Computed values

Crystal; Case; Theory; Net spin population on the first reactant's atoms
entrance-channel complex of the gas-phase Nb(CH3)3Cl2 + Cl → Nb(CH2)(CH3)2Cl2 + HCl abstraction; spin-1/2 state; ωB97X-D3(BJ); 0.50
the transition state of the gas-phase silylation NiCl2 + SiHCl3 → Ni(SiCl3)Cl + HCl; triplet path; ωB97X-D3(BJ); 1.72
product-side complex on the gas-phase ligand-exchange pathway from NiHCl + AlH3 to NiH2 + AlH2Cl; S = 1; ωB97X-D3(BJ); 1.80
reactant complex of the gas-phase abstraction SiH(N(CH3)2)3 + Cl → Si(N(CH3)2)3 + HCl; spin-1/2 state; ωB97X-D3(BJ); 0.49
an intermediate of the gas-phase ligand exchange MoI4 + Zn(C2H5)2 → Mo(C2H5)I3 + Zn(C2H5)I; triplet, with both the old and the new bonds, off the path; ωB97X-D3(BJ); 1.92
product-side complex on the gas-phase ligand-exchange pathway from WCl5 + Al(C2H5)3 to W(C2H5)Cl4 + Al(C2H5)2Cl; spin-1/2 state; ωB97X-D3(BJ); 1.01